Simulation summary

Task: estimate the r2SCAN molecular dynamics result for one impact of a neutral 25 eV H atom on MoS2 (monolayer) (incident along the normal, aimed at a point 0.1 Å from the highest Mo atom, on a line that passes 1.77 Å from S at the top and 1.80 Å from S at the top, slab at 0 K) (remark: not checked against measurements; one trajectory, not a mean).
Answer: exit energy of the reflected H 23.96 eV, reflected H energy as a percentage of its incident energy 95.8 %, polar emission angle of reflected hydrogen, measured from the target normal 17 ° and total scattering angle of reflected H with respect to the incident beam direction 163 °

Task: estimate the r2SCAN molecular dynamics result for one impact of a neutral 5 eV H atom on Si(100)-(2×1) surface with all dimers doubly occupied by Cl (one per dimer atom) (incident along the normal, on a line that passes 1.91 Å from Si 1.2 Å below the top and 0.14 Å from Si 2.5 Å below the top, slab at 0 K) (remark: not checked against measurements; one trajectory, not a mean).
Answer: exit energy of the reflected H 4.11 eV, reflected H energy as a percentage of its incident energy 82.3 %, polar emission angle of reflected hydrogen, measured from the target normal 10 ° and total scattering angle of reflected H with respect to the incident beam direction 170 °